Ca-Ti-Pd compound CaTiPd$_{6}$ (P4/mmm, no. 123), (113) facet by r²SCAN => work function Φ 4.02 eV
Mg3TeO6 (R-3), neutral O vacancy, O-rich by r²SCAN => E$_{f}$ 3.82 eV
Fe-Pt compound Fe$_{5}$Pt$_{3}$ (Cmmm, no. 65) by r²SCAN => enthalpy of formation -0.24 eV/atom
Co-Al compound CoAl$_{2}$ (Fm-3m, no. 225), (111) facet, no spin by r²SCAN => surface energy σ 1.57 J m-2
Bi$_{12}$GeO$_{20}$ (I23, no. 197) by HSE06 with spin-orbit coupling where it matters, at 300 K => conduction-band DOS effective mass from HSE06 1.68 m_e
Mn-Pd-Cu compound Mn$_{2}$Pd$_{6}$Cu (P4$_{2}$/mnm, no. 136), (301) facet by the study of adsorption in BEEF-vdW (on RPBE's structures) => BEEF-vdW ensemble spread in ΔE$_{ads}$(OH) 0.37 eV
BaGeSi$_{3}$O$_{9}$ (P-6c2, no. 188) by r²SCAN+rVV10 => conduction-band effective mass 0.54 m_e
indium telluride In$_{4}$Te$_{3}$ (Pnnm, no. 58) by DD-RSH-CAM => calculated DD-RSH-CAM band gap 0.61 eV [expt.: band gap = 0.48 eV (In4Se3 type, orthorhombic, direct)]
Ce-Mn-Co compound Ce$_{2}$Mn$_{2}$Co$_{15}$ (R-3m, no. 166) by r²SCAN => net spin moment 1.53 μ_B/atom
Y2Tc3Si4 (P21/c) by r²SCAN => elongation of the Wulff polyhedron 1.02, equilibrium crystal shape (ECS) flatness 1.12, relative area of the most exposed facet family in the Wulff construction 21 %, Wulff-averaged surface energy 1.741 J m-2, ΔE$_{f}$ (5 nm particle) -0.534 eV/atom, degree of sphericity of the equilibrium crystal habit 0.95
RbBaPO$_{4}$ (Pnma, no. 62) by r²SCAN => shear modulus G 30 GPa, elastic modulus 77 GPa
vanadium ruthenium germanide V$_{2}$RuGe (Ama2, no. 40), (211) facet by r²SCAN => surface energy σ 2.36 J m-2
lanthanum rhodium palladium germanide LaRhPdGe$_{2}$ (P4/nmm, no. 129), (112) facet by the study of adsorption in HSE06 (starting from r²SCAN's structures) => CO adsorption energy (HSE06) -1.627 eV
barium calcium oxide Ba$_{2}$CaO$_{3}$ (P-3m1, no. 164) by PBE0 => net spin moment 0.00 μ_B/atom
Fe3Al4 (I4/mmm) by r²SCAN => compression modulus 140 GPa
(001)-oriented ThCr2Si2-type Co2SmSi2 surface, non-spin-polarized by r²SCAN => work function Φ 2.08 eV
scandium hafnium nitride ScHfN$_{2}$ (R-3m, no. 166) by r²SCAN => enthalpy of formation -2.13 eV/atom
Pb3O4 (P42/mbc), interstitial Ga by the study of a defect (r²SCAN, against HSE06's band edges) => E$_{form}$ (mid-gap Fermi level, growth conditions favoring the defect) 3.85 eV, formation energy of the interstitial with the Fermi level at midgap, referenced to the pure element -0.35 eV
iron rhenium oxide FeRe$_{2}$O$_{8}$ (C2/m, no. 12) by r²SCAN => density 5.23 g/cm3, energy above the lowest-energy combination of other phases 0 meV/atom, E$_{coh}$ 5.57 eV/atom, D(E$_{F}$) 0.08 per eV per atom
Mg3Nb6O11 (P-3m1) by an optimally tuned hybrid (PBE-based, with a spin-orbit correction) => calculated lowest direct band gap minus fundamental band gap from the optimally tuned hybrid 0.51 eV
Y-Zr-Ru compound YZrRu$_{2}$ (P4/mmm, no. 123), (102) facet by r²SCAN+rVV10 => work function Φ 4.03 eV
Al$_{3}$BN$_{4}$ (Cm, no. 8) by r²SCAN+rVV10 => density 3.32 g/cm3, energy above the lowest-energy combination of other phases 251 meV/atom, E$_{coh}$ 5.95 eV/atom
CdSb$_{4}$Te$_{7}$ (P-3m1, no. 164) by HSE06+D3 => net spin moment 0.00 μ_B/atom
NdRuAsO (P4/nmm) by r²SCAN => elongation of the Wulff polyhedron 1, equilibrium crystal shape (ECS) flatness 1.31, relative area of the most exposed facet family in the Wulff construction 28 %, Wulff-averaged surface energy 1.38 J m-2, ΔE$_{f}$ (5 nm particle) -1.827 eV/atom, degree of sphericity of the equilibrium crystal habit 0.94